Simulation summary

Within r2SCAN, the (11-20) surface plane of Ti2Hf2CN3 [R-3m] (7.8 Å film) is found to have a work function of 3.27 eV.
A (001)-oriented film of iridium(IV) oxide (IrO2) (about 10 Å thick) was studied in PBEsol, where its work function equals 4.99 eV.
The (0001) surface plane of germanium (Ge) [P63/mmc] (17.4 Å film) was studied in WC, where its work function equals 4.14 eV. As measured, Ge (Fd-3m) has a work function of 4.5 eV (contact potential).
Within PBE, the (010) surface of NiCu2 [Immm] (9.0 Å film) is found to have a work function of 4.75 eV.
Within optB88-vdW, the (010) surface of orthorhombic PtSi [Pnma] (5.4 Å film) is found to have a work function of 5.04 eV. Experiment gives PtSi (Pnma) a work function of 5.4 eV (300 K).
The (0 1 0) surface plane of Al6NbTa [C2/m] (5.7 Å film) was studied in PBEsol, where its work function equals 4.47 eV.
A sheet of FeNbSe4 [Cm] (5 layers) was studied in r²SCAN+rVV10 (remark: doubtful), where its work function equals 5.04 eV.
An atomically thin sheet of 1T-titanium(IV) selenide (4 layers) was studied in PBE, where its work function equals 5.35 eV.
Within r²SCAN+D3(BJ), an atomically thin sheet of TiZrSe3Te [Pm] (5 layers) (remark: doubtful) is found to have a work function of 5.21 eV.
The (0 1 0) surface plane of AlPd2 [Pnma] (6.2 Å film) was studied in PBE, where its work function equals 4.66 eV.
Within PBEsol, the (110) surface of FePtNi2 [Pmmm] (4.2 Å film) is found to have a work function of 5.23 eV.
Within r2SCAN, an atomically thin sheet of MoWO6 [Amm2] (2 layers) (remark: doubtful) is found to have a work function of 8.03 eV.
Within PBE, the (0 0 1) surface plane of beta-iron monoboride (8.0 Å film) is found to have a work function of 4.68 eV. Measurements on FeB (Pnma) find a work function of 3.6 eV.
Within PBE, the (11-20) surface plane of TaTiCN [R3m] (4.6 Å film) is found to have a work function of 3.55 eV.
Within r2SCAN, the (1 0 0) surface plane of Ni2ScSi2 [I4/mmm] (5.7 Å film) is found to have a work function of 4.46 eV.
Within PBE, the (1 0 0) surface plane of CuNiCo2 [I4/mmm] (5.1 Å film) is found to have a work function of 4.70 eV.